First-principles data

[HSE06] Al3Rh2 (P-3m1, #164): lowest zone-centre optic mode frequency (negative when imaginary) = 169.7 1/cm